SevenNet-0 (machine-learned potential) gives CaMg7O2F12 in Pm a shear modulus (Hill average) of 42.27 GPa, a Young's modulus (Hill average) of 107.7 GPa, a highest zone-centre vibration of the computed cell of 542.0 cm⁻¹, an energy of mixing from Mg4OF6 and Ca4OF6 in the P42/nmc structure of 3.483 meV/atom, a Poisson's ratio (Hill average) of 0.275 and a longitudinal speed of sound in a polycrystal of 6.610 km/s.

r2SCAN meta-GGA gives ordered Mg0.4Cd0.2Zn0.4O in R3m a lattice constant a of 3.277 Å and a lattice constant c of 40.81 Å.

PET-MAD-S 1.6 (machine-learned potential) gives Li4CdP2(11-20) in R-3m (thickness t = 10.9 Å) a surface energy of 0.58 J/m².

HSE06@PBE gives a two-dimensional (2D) nanosheet of SrPbBr2I2 in C2/m (2 layers thick) a calculated smallest direct gap of 3.769 eV.

DFT (PBE) predicts that Ti2PBr in P-6m2 has a lowest optical phonon at the zone centre (negative if imaginary) of 133.6 cm⁻¹.

DFT (PBEsol) gives ScAlIn2O6 in Cm an energy of formation of -2.39 eV per atom.

RPBE predicts that AlIn3N4 in P3m1 (remark: doubtful: it includes the strain energy of another functional's geometry) has an energy of mixing from AlN and InN in the P63mc structure of 101.2 meV/atom.

DFT (PBE) predicts that the (100) surface of HInO2 in Pmn21 (5.0 Å film) has an ionization potential of 6.20 eV.

r2SCAN meta-GGA gives a neutral Se vacancy in rock-salt PbSe in Fm-3m (32-atom cell) a mean outward shift of the defect site's first shell of neighbours of -0.071 Å and a largest shift of a host atom of 0.071 Å.

rev-vdW-DF2 predicts that neutral Nb on the Te site (Nb(Te)) (next to 3 W) in NbWTe4 in P-6m2 (relative to the pure elements, supercell of 24 atoms) has a defect formation energy of 2.73 eV.

LAK gives a neutral Si-on-Co antisite in CoNiSi4 in R-3m (24-atom cell) a density of states within about 0.4 eV of the Fermi level of 0.230 states/eV per atom.

DFT-LDA predicts that A15 Nb3Ga in Pm-3n has a density of states within about 0.4 eV of the Fermi level of 1.248 states/eV per atom.

DFT (PBEsol) predicts that the (11-20) surface plane of TiS (titanium monosulfide) in P-6m2 (thickness t = 11.3 Å) has a density of states within about 0.2 eV of the Fermi level of 0.830 states/eV per atom.

DFT-LDA gives the (110) surface plane of RhSb3 (rhodium triantimonide) in Im-3 (thickness t = 3.3 Å) a surface energy of 1.09 J/m².

r2SCAN meta-GGA predicts that quartz-type germanium dioxide(0001) (thickness t = 7.6 Å) has an electron affinity of 5.29 eV.

DFT (PBE) predicts that a two-dimensional (2D) nanosheet of PbIBr (lead bromide iodide) has an electron affinity of 4.29 eV.